DFT results

According to r2SCAN meta-GGA, Al4 Sr5 (#12) has a ΔEf of -0.17 eV per atom.

According to r2SCAN+U, Ga1 Li2 Ni1 O4 (#10) has a ΔEf of -1.87 eV per atom.

At the r2SCAN meta-GGA level, Bi2 In1 Pd9 (#123) shows a ΔEf of -0.33 eV per atom.

At the r2SCAN meta-GGA level, Au1 Mn3 N1 (#221) shows a ΔEf of -0.50 eV per atom.

At the r2SCAN meta-GGA level, Ag3 Ba2 Ge1 (#25) shows a ΔEf of -0.35 eV per atom.

At the r2SCAN+rVV10 level, C8H2Cl5N (#11) shows a ΔEf of -0.05 eV per atom.

At the r2SCAN+rVV10 level, As1 Sb1 Te3 (#62) shows a ΔEf of -0.06 eV per atom.

According to r2SCAN meta-GGA, F12 K6 Pt1 (#148) has a ΔEf of -2.33 eV per atom.

At the r2SCAN meta-GGA level, ordered Mg0.7Zn0.3 (#12) shows a ΔEf of -0.04 eV per atom.

According to r2SCAN meta-GGA, Ag1 Gd1 Ge1 (#189) has a ΔEf of -0.67 eV per atom.

At the r2SCAN meta-GGA level, ScPd2In2 (R-3m) shows a ΔEf of -0.66 eV per atom.

According to r2SCAN meta-GGA, MgNiPdAl (F-43m) has a ΔEf of -0.59 eV per atom.

At the r2SCAN+rVV10 level, Sn2BiTe (I41/amd) shows a ΔEf of -0.08 eV per atom.

At the r2SCAN+rVV10 level, At1 Sb5 Sr8 (#82) shows a ΔEf of -1.35 eV per atom.

According to r2SCAN+rVV10, Ag1 Pa1 Te4 Tl2 (#10) has a ΔEf of -0.54 eV per atom.

According to r2SCAN+rVV10, Ca1 Cd1 Cl6 Mg1 (#163) has a ΔEf of -2.14 eV per atom.

At the r2SCAN meta-GGA level, Ag8 Al1 Ga2 (#12) shows a ΔEf of 0.00 eV per atom.

At the r2SCAN meta-GGA level, Au3 Ca1 Sn2 (#12) shows a ΔEf of -0.45 eV per atom.

At the r2SCAN meta-GGA level, Ga1 Mn1 (#12) shows a ΔEf of -0.19 eV per atom.

According to r2SCAN meta-GGA, H1 La1 Li1 Sb1 (#129) has a ΔEf of -1.04 eV per atom.

According to r2SCAN+rVV10, Ta3MoSe2S6 (Imm2) has a ΔEf of -1.10 eV per atom.

According to r2SCAN+U+rVV10, K2Ag2NiCl6 (C2/m) has a ΔEf of -1.25 eV per atom.

According to r2SCAN+U+rVV10, Cl4 Cs2 F2 V1 (#12) has a ΔEf of -2.29 eV per atom.

According to r2SCAN meta-GGA, Hf3ZrCo2 (Fmm2) has a ΔEf of -0.20 eV per atom.

At the r2SCAN meta-GGA level, Co2 Nb1 Zr1 (#11) shows a ΔEf of -0.14 eV per atom.

According to r2SCAN meta-GGA, As2 Ba2 O6 Pb1 (#166) has a ΔEf of -2.07 eV per atom.

At the r2SCAN+U level, La2ZnCrO6 (P-1) shows a ΔEf of -2.92 eV per atom.

According to r2SCAN meta-GGA, lanthanum tungsten nitride (#26) has a ΔEf of -1.21 eV per atom.

At the r2SCAN+rVV10 level, Ac1 Rb1 Se4 Ti1 (#11) shows a ΔEf of -1.76 eV per atom.

At the r2SCAN+rVV10 level, Ba2 Mn1 S5 Y1 (#36) shows a ΔEf of -2.02 eV per atom.

According to r2SCAN+rVV10, Ac2 Er1 Rb3 Se6 (#12) has a ΔEf of -2.05 eV per atom.

According to r2SCAN meta-GGA, Cd1 In3 Mg4 (#123) has a ΔEf of -0.12 eV per atom.